formula	space group	system	theory	remark	result
As2B4NP	Pmm2	pressure: 1.5 GPa	LDA	-	cell volume per atom 14 A^3/atom
CdMn2Te3	P3m1	uniaxial strain ε = -1% along [0001]	MACE-MPA-0 (machine-learned potential)	-	cell volume per atom 26 A^3/atom
Mn3Sn2V3	Pm	uniaxial strain ε = -2% along [010]	PBEsol	-	cell volume per atom 14 A^3/atom
HfO8Zr3	Cm	-	PBEsol	-	calculated minimum direct band gap 4.695 eV
AlN4NaSi2	I-4	-	PBE	-	directional harmonic mean hole mass ⟨1/m_h*⟩⁻¹ 2.518 m₀
RbC8	Fddd	-	r2SCAN	-	cell volume per atom 13 A^3/atom
RuSi2	Fm-3m	-	PBE	-	cell volume per atom 15 A^3/atom
Janus SSeSn	-	-	PBE+D3(BJ)	without LO-TO splitting	highest optical phonon frequency at Γ 306 cm^-1
Mo2N	I41/amd	-1% biaxial strain in the (001) plane	PET-OMat-S (machine-learned potential)	-	strain energy 4.112 meV per atom; average in-plane normal stress (+ tensile, − compressive) -5.652 GPa
CuAu-ordered AsGa2P	-	biaxial ε_∥ = -1.5%, (001) plane	r²SCAN+D3(BJ)	-	CBM effective mass 0.33 m₀
Al3In2Sb5	R3m	-	PET-OMat-S (machine-learned potential)	-	cell volume per atom 33 A^3/atom
BaCaZr2O6	P4/mmm	at 6 GPa	PBE	-	cell volume per atom 14 A^3/atom